RaPbGe [Pnma] | r²SCAN | magnetic moment per atom: 0.00 μ_B/atom
Ra4Ba4PtHf7O24 [P-43m], (100) surface | r²SCAN+rVV10 | surface energy per unit area: 1.39 J/m²
KNbTe2 [R3m] | DD-RSH-CAM with spin-orbit coupling | calculated band-gap energy: 0.95 eV
Be3B8O6N6 [Pmm2] | r²SCAN | ρ_calc: 2.53 g cm⁻³ | formation energy with respect to competing phases: 81 meV/atom | E_coh: 6.62 eV per atom
CuTa2O6 [C2/m] | r²SCAN+U | min. optical phonon freq. (Γ point): -37 cm^-1
BaHgGeSe4 [Ama2] | derived from HSE06 and from r²SCAN's bands fitted to HSE06's (with spin-orbit coupling) | calculated band gap with SOC: 2.09 eV; vs experiment: band gap 2.49 eV (orthorhombic)
WO3 [P21/c], temperature: 300 | r²SCAN+U | phonon thermal conductivity κ_ph in the direction where it is highest, from the Boltzmann equation with r2SCAN+U at room temperature: 11.06 W/(m·K) | average κ_L at room temperature without isotope scattering (r2SCAN+U, phonon BTE): 8.59 W/(m·K) | Γ_4ph/Γ_total of heat-carrying phonons at room temperature (r2SCAN+U, BTE): 6.1 % | MFP above which phonons contribute half of κ_L at room temperature from the Boltzmann transport equation with r²SCAN+U: 17.4 nm | r2SCAN+U phonon thermal conductivity in the a direction at room temperature from Boltzmann transport theory: 11.06 W/(m·K) | b-axis lattice thermal conductivity κ_l at room temperature from Boltzmann transport theory at the r²SCAN+U level: 8.65 W/(m·K)
NaInGeSiAs4 [I-4] | r²SCAN+rVV10 | ρ_calc: 4.47 g cm⁻³ | formation energy with respect to competing phases: 115 meV/atom | E_coh: 3.27 eV per atom
Cs6CdGeSb4 [P21/m] | r²SCAN | V/N: 50.0 Å³/atom
GeSiC2 [P-4m2] | r²SCAN+rVV10 | bulk modulus B: 212 GPa
Ru2HfSi [Fm-3m], temperature: 900, bands: hse06, carriers: electrons, doping: 19 | strained cells' levels (r²SCAN, without spin-orbit coupling) | CBM deformation potential E_def: 3.1 eV
TlTe3 [Im-3m] | r²SCAN+rVV10, from the Fermi surface | mean plasma frequency: 7.23 eV